DFT results

| Crystal | Space group | Functional | Remark | E_f [eV/atom] |
|---|---|---|---|---|
| Mg2ZnCd2S2Te3 | Cm | DFT (LDA) | doubtful: it includes the strain energy of another functional's geometry | -0.68 |
| ordered Cd₀.₇₅Zn₀.₂₅Te | R3m, No. 160 | DFT-PBEsol | - | -0.37 |
| Ag₂BeGeTe₄ | I4̄2m, No. 121 | r2SCAN+SOC | - | -0.13 |
| MoPt | Amm2 | DFT (LDA) | doubtful: it includes the strain energy of another functional's geometry | -0.29 |
| InSc₄GaN₆ | P3m1, No. 156 | r2SCAN+D3(BJ)-ATM | doubtful: it includes the strain energy of another functional's geometry | -1.52 |
| CsCl₂ | C2/m, No. 12 | PET-OMAD-S (machine-learned potential) | - | -1.43 |
| ordered Cd₀.₂Zn₀.₈S₀.₂Se₀.₈ | I4̄m2, No. 119 | PET-OMat-S (machine-learned potential) | - | -0.70 |
| MgY4Zn2Al | R-3m | DFT-HSE06 | - | -0.36 |
| ScCuSTe | C2/m | N12 | - | -0.96 |
| Ru₂MnV | P4/mmm, No. 123 | MACE-MPA-0 (machine-learned potential) | - | -0.16 |
| NbWS4 | P2/m | DFT-HSE06 | doubtful: it includes the strain energy of another functional's geometry | -0.79 |
| ordered Mg₀.₄Zn₀.₆Se | I4̄m2, No. 119 | WC | - | -0.86 |